Within EAM (force field), AgAl3Au5Zr3 [Imm2, no. 44] is found to have a bulk modulus B of 105 GPa.